{"compound": "GeSiO4", "space_group": "P-42_1m", "method": "r2SCAN meta-GGA", "length of lattice vector a [Å]": 4.295, "c lattice constant [Å]": 5.561, "volumetric mass density [g cm⁻³]": 5.332, "mean distance to the closest neighbouring atom [Å]": 1.790, "shortest interatomic distance [Å]": 1.774}
{"compound": "AlScY2O6", "space_group": "C2/m", "system": "chlorine on the oxygen site (3-fold site), 1 out of 36", "method": "DFT-LDA", "computed max. energy gap near EF [eV]": 3.628, "computed E_LUMO − E_HOMO [eV]": 0.216}